Computed values

Formula	Case	Functional	Remark	Result
tetragonal (P42/nmc) Hf0.5Zr0.5O2:La with La at a cation-site fraction of 6.25% and compensating V_O at an O-site fraction of 1.56%	polar-phase (111) in-plane lattice, ε∥ = -3%, this phase in its lowest-energy epitaxial orientation, single quasirandom Hf15Zr15La2O63 supercell	PBEsol	not checked against measurements; the tetragonal cell is distorted, and is tetragonal only on average	calculated VBM–CBM gap (counting any defect levels) 3.7 eV
an adatom of Se on free-standing monolayer 2H-MoS2	-	rev-vdW-DF2	such values missed their lab check	transition level ε(0/+) measured from the VBM -0.28 eV; transition level ε(0/+) measured down from the CBM 2.01 eV; (+1/0) transition level referenced to vacuum -6.44 eV
Al/F co-substituted tetragonal ZrO2 of space group P42/nmc, with Al on 6.25% of cation sites and F on 3.12% of anion sites	σ = 0, single SQS configuration, Zr30Al2O62F2	LDA	the same calculation in r2SCAN+rVV10 missed its lab check	mean static dielectric constant at fixed strain 35.7; lowest principal clamped static permittivity ε^S 21.0; intermediate principal low-frequency dielectric constant at constant strain, ionic plus electronic 42.5; largest principal static dielectric constant at fixed strain 43.5
Zn + Re system (two neutral atoms in free space)	most stable electronic state found within the spin-unrestricted approach	scalar-relativistic r2SCAN	-	net unpaired electron count at an internuclear distance of 1.4 Å 3; net unpaired electron count at an internuclear distance of 1.5 Å 3; net unpaired electron count at an internuclear distance of 1.6 Å 3; net unpaired electron count at an internuclear distance of 1.8 Å 3; net unpaired electron count at an internuclear distance of 2 Å 5; net unpaired electron count at an internuclear distance of 2.2 Å 5